Calculated properties

Crystal	Symmetry	System	Theory	Result	measured
Tl2Ta3NbO11	C2221	-	G0W0 from r2SCAN, before the exciton	theoretical G0W0 band gap without excitonic effects 3.07 eV	-
SnGe2Se3	P3m1	carriers: electrons, per-atom: 0.05	r2SCAN	r2SCAN superconducting transition temperature at a doping of 0.05 electrons per atom 3.5 K; r2SCAN-based critical temperature for superconductivity in anisotropic theory under n-type doping of 0.05 electrons per atom 3.7 K; EPC constant λ at an n-type doping level of 0.05 electrons/atom (r2SCAN) 0.80; α²F-weighted log-average phonon energy from r2SCAN with 0.05 excess electrons per atom 6.6 meV	-
In2TeSe2	I41md	(100) surface	r2SCAN+rVV10	E_vac − E_VBM 5.39 eV	-
TiNb3	Immm	-	r2SCAN	shear modulus 29 GPa; Young's modulus of elasticity 81 GPa	Ti0.25Nb0.75 (alloy, Im-3m): Young's modulus = 104 GPa (298 K, dynamic impact)